Calculated properties

Q: What does LAK with a full core hole on r2SCAN geometries give for an O atom (of a hydroxyl; neighbours Zn at 2.04 Å (which has 4 O), Zn at 2.09 Å (5 O), In at 2.15 Å (6 O); H at 0.987 Å; 0.99 Å from the defect) at interstitial H (charge +1; as a hydroxyl; nearest metals Zn at 2.4 Å, Zn at 2.5 Å, Zn at 2.6 Å, In at 2.7 Å and Zn at 2.9 Å) in a-InGaZnO<sub>4</sub> (spectrum broadened by 1 eV, photon energies calibrated using the experimental ZnO peak) (remark: not checked against measurements; a learned potential made the glass; includes a lasting rearrangement of the glass)?
A: The O K-edge absorption cross section at the 1st of 2 peaks is 1.51 Mb and the absolute height of the 2nd of 2 peaks in the oxygen K-edge absorption spectrum is 0.99 Mb.